We ran AM05 on V2Ta2Mo3 (C2/m) (on the lattice of V2W2Mo3) and found that its DOS within ~0.2 eV of EF is 0.785 states/eV per atom. We ran GLLB-SC on C10H6Tl2F4N4 (C2/m) (under an applied pressure of 4 GPa) and found that its me* is 1.47 mₑ. We ran RS-DDH on Ba2Sc2O5 (Pbam) (under an applied pressure of 2 GPa) and found that its photon energy at which the absorption coefficient reaches 10 μm⁻¹ is 6.090 eV, its reflectance (589 nm) is 10.51 %, its 589 nm refractive index is 1.959, its Im(ñ) at 589 nm is 0.000, its 193 nm refractive index is 2.531 and its Im(ñ) at 193 nm is 0.202. When B7P2AsSb4 (R3m) is calculated with PET-MAD-S 1.6 (machine-learned potential) (remark: without LO-TO splitting), the top zone-centre optical mode is 776 cm⁻¹. We ran MACE-MPA-0 (machine-learned potential) on rock-salt chromium monocarbide and found that its longitudinal sound speed in the polycrystalline material is 8.868 km s⁻¹, its polycrystalline transverse sound velocity is 4.355 km s⁻¹ and its Debye characteristic temperature from elastic data is 724.9 K. When Ni2Ge (P4/nmm) (-2% biaxial strain in the (001) plane) is calculated with r2SCAN, the energy relative to the unstrained structure is 8.816 meV per atom and the average in-plane stress (tensile positive) is -6.007 GPa. We ran PBEsol on SnSi2 (Pm) and found that its ΔEf is 0.13 eV/atom. We ran mBEEF on Y2Ni2Al (Immm) (remark: doubtful: it includes the strain energy of another functional's geometry) and found that its ΔEf is -0.57 eV/atom.